DFT results

Compound	Space group	System	Functional	Theoretical max. energy gap near E_F [eV]	Theoretical E_LUMO − E_HOMO [eV]	net spin magnetic moment per cell [μ_B]	Maximum local spin moment [μ_B]
ordered Ge0.5Si2.5N4	I-4	Ga atom occupying a Si lattice site (site 1 of 2), on 1 of 10 sublattice sites	HSE06	4.390	0.000	0.996	0.086